{"formula": "pseudomorphic Si0.5Ge0.5 on Si(001)", "case": "Ge atom (bonded to 3 Si at 2.40 to 2.66 Å and 1 Ge at 2.44 Å; 3.5 Å from the defect's centre; 0.9 Å into the Si0.5Ge0.5 from the interface) at a Ge vacancy (charge -2; 3.5 Å into the Si0.5Ge0.5 from the interface) in a stack", "xc": "PBEsol ΔSCF on HSE06 geometries", "remark": "atoms' shifts narrowly missed their lab check; one small model of the interface", "Ge 2p BE shift vs. the same atom without the defect [eV]": -0.75, "initial-state part of the defect-induced Ge 2p BE shift (same atom, with vs. without the defect) [eV]": -0.65, "Ge 2p chemical shift due to final-state effects, relative to the same atom in the defect-free system [eV]": -0.10}